La2Te2S (Pnma) by G0W0 from r²SCAN → offset of the lowest direct bandgap above the fundamental bandgap in one-shot GW before excitonic corrections 0.00 eV
YInAs2O8 (I-4m2) by G0W0 from r²SCAN → offset of the lowest direct bandgap above the fundamental bandgap in one-shot GW before excitonic corrections 0.02 eV
thortveitite-type indium germanate by G0W0 from r²SCAN → offset of the lowest direct bandgap above the fundamental bandgap in one-shot GW before excitonic corrections 0.00 eV
ZnRbCl3 (Cmc2_1) by G0W0 from r²SCAN → offset of the lowest direct bandgap above the fundamental bandgap in one-shot GW before excitonic corrections 0.00 eV
Ti2Li6O7 (C2/c) by G0W0 from r²SCAN → offset of the lowest direct bandgap above the fundamental bandgap in one-shot GW before excitonic corrections 0.04 eV
GaPSe2S2 (P222) by G0W0 from r²SCAN → offset of the lowest direct bandgap above the fundamental bandgap in one-shot GW before excitonic corrections 0.27 eV
AlAgGeSe4 (I-4) by G0W0 from r²SCAN → offset of the lowest direct bandgap above the fundamental bandgap in one-shot GW before excitonic corrections 0.16 eV
SnZn2S4 (I-42m) by G0W0 from r²SCAN → offset of the lowest direct bandgap above the fundamental bandgap in one-shot GW before excitonic corrections 0.00 eV
KScP2O7 (P21/c) by G0W0 from r²SCAN → offset of the lowest direct bandgap above the fundamental bandgap in one-shot GW before excitonic corrections 0.09 eV
GaIn3O6 (R-3) by G0W0 from r²SCAN → offset of the lowest direct bandgap above the fundamental bandgap in one-shot GW before excitonic corrections 0.12 eV
ZnHg3S4 (P-43m) by G0W0 from r²SCAN → offset of the lowest direct bandgap above the fundamental bandgap in one-shot GW before excitonic corrections 0.00 eV
Li2CaGeO4 (lithium calcium germanate) (I-42m) by G0W0 from r²SCAN → offset of the lowest direct bandgap above the fundamental bandgap in one-shot GW before excitonic corrections 0.05 eV